Crystal	Symmetry	Method	Remark	Formation energy [eV/atom]
GeSb2Se4	I-4m2	r2SCAN	doubtful: it includes the strain energy of another functional's geometry	-0.13